DFT results

- wurtzite Al0.67Sc0.33N with Ga on 16.7% of the cation sites, (0001) film at -3% biaxial strain, one quasi-random Al24Sc16Ga8N48 cell, lowest unconstrained path found for polarization reversal in 48 formula units: DFT (r2SCAN) (remark: not checked against measurements) ferroelectric switching energy barrier 75.0 meV per formula unit